Me-amd adsorbed on Ru(0001), Me-amd: N,N'-dimethylacetamidinate
functional: rev-vdW-DF2
remark: this method missed its lab check
formation energy referenced to gas-phase CH₄, NH₃ and H₂: 2.53 eV

SiCl2N(CH3)2 adsorbed on Co/Si-terminated CoSi(100)
functional: r²SCAN+rVV10//rev-vdW-DF2
remark: the same calculation in rev-vdW-DF2 missed its lab check; the slab's lower magnetic state isn't used
E_form relative to CH₄, NH₃, SiH₄, HCl and H₂ gases: -2.33 eV

nitrogen substituting for oxygen in amorphous indium zinc oxide with In:Zn = 1:3, O site, host d(O–Zn) = 1.93, 1.96, 2.19 Å and d(O–In) = 2.17 Å, E_F = E_CBM, μ = ½E(N₂) and ½E(O₂)
functional: DD-PBE0
remark: a learned potential made the glass; not checked against measurements, and a related check on crystals missed; one site in one model
defect formation energy E^f[X^q] for q = +1: 5.12 eV
defect formation energy E^f[X^q] for q = -1: 3.63 eV

monatomic hydrogen adsorbed on the Si-terminated (112) facet of tetragonal-phase MoSi₂ after adsorption of 12.1 oxygen atoms per square nanometer, simulation cell of 1.24 nm² in the surface plane
functional: rev-vdW-DF2
remark: this method missed its lab check on clean surfaces; the surface itself rearranges; the layer has a lower arrangement that the search missed; may include a further rebuilding of the surface
reaction energy of formation from gaseous H₂: -0.36 eV
change in adsorbate binding energy from the clean surface (positive = weakened, negative = strengthened): 0.16 eV

CH3C(O)N adsorbed on Co(0001)
functional: optB88-vdW//rev-vdW-DF2
remark: the same calculation in rev-vdW-DF2 missed its lab check
ΔE_f [CH₄(g)/NH₃(g)/H₂O(g)/H₂(g) reference]: 1.72 eV

Cl occupying the oxygen site in amorphous 1:3:2 In-Ga-Zn oxide, n-type limit (E_F at the CBM), chemical potentials set by ½Cl₂ and ½O₂, original first shell of the O site: Ga at 1.85 Å, In at 2.09 and 2.09 Å
functional: HISS
remark: a learned potential made the glass; not checked against measurements; one site in one model
defect formation energy E^f[X^q] for q = +1: 3.10 eV
defect formation energy E^f[X^q] for q = -1: 3.31 eV

Hf(CH3O)(MeCp)2(CH3)(NH2) adsorbed on Hf/N-terminated HfN(100)
functional: RPBE//rev-vdW-DF2
remark: the same calculation in rev-vdW-DF2 missed its lab check; the program warned about an electronic state; some starts fell apart, so it may be short-lived
formation energy referenced to solid Hf and gas-phase CH₄, H₂O, NH₃ and H₂: 13.42 eV

amorphous In₂O₃ containing an O_i defect, where, in charge state 0, a peroxide bond joins an O with 2.13 and 2.21 Å bonds to In and an O with 2.18 and 2.28 Å bonds to In, E_F at the conduction band bottom, referenced to half the energy of O₂
functional: HSE06 (relaxed in HSE06)
remark: a learned potential made the glass; not checked against measurements, and a related check on crystals missed; one site in one model
defect formation energy E^f[X^q] for q = 0: 0.67 eV
defect formation energy E^f[X^q] for q = -1: 0.76 eV
defect formation energy E^f[X^q] for q = -2: -0.05 eV

CH3CH(CH3)NC(CH3)NC(CH)CH3 adsorbed on Al/Ni-terminated NiAl(110)
functional: RPBE//rev-vdW-DF2
remark: the same calculation in rev-vdW-DF2 missed its lab check
formation energy referenced to gas-phase CH₄, NH₃ and H₂: 9.96 eV

Cl occupying the oxygen site in amorphous 4:1:1 In-Ga-Zn oxide, site: O, original bonds: In 2.13/2.18/2.26/2.32 Å, Fermi level: CBM, reference states: ½Cl₂ and ½O₂
functional: HSE06 (relaxed in HSE06)
remark: a learned potential made the glass; not checked against measurements; one site in one model; may include the glass's own relaxation
defect formation energy E^f[X^q] for q = +1: 1.96 eV

F interstitial in amorphous In-Zn-O (In:Zn = 5:1), site occupied as fluoride at defect charge -1, F shared by two In cations 2.16 and 2.20 Å away, electron chemical potential at the CBM, ½F₂ reference state
functional: HSE
remark: a learned potential made the glass; not checked against measurements; one site in one model
defect formation energy E^f[X^q] for q = -1: -2.92 eV

MoO2(NH2)Cl adsorbed on Mo/N-terminated β-Mo2N(001)
functional: rev-vdW-DF2
remark: this method missed its lab check
formation energy referenced to solid Mo and gas-phase HCl, NH₃, H₂O and H₂: -5.50 eV